Computed values

Within PBEsol (partly with r2SCAN force constants) + T-matrix and Boltzmann transport, V_C in 4H-silicon carbide in P63mc, hexagonal (4H polytype, C(h) site, q = +2, no phonon-carrier scattering, directionally averaged) (remark: the same calculation in r2SCAN missed its lab check on dopants that give free carriers; the defect's scattering is probably a little low; from a small supercell, whose images affect the defect strongly; a lower structure may have been missed; this charge state may not be the stable one) is found to have a lattice thermal conductivity at 300 K (1e17 defects/cm³) of 423 W/(m K), a lattice thermal conductivity at 300 K (1e18 defects/cm³) of 405 W/(m K), a lattice thermal conductivity at 300 K (1e19 defects/cm³) of 319 W/(m K) and a lattice thermal conductivity at 300 K (1e20 defects/cm³) of 170 W/(m K).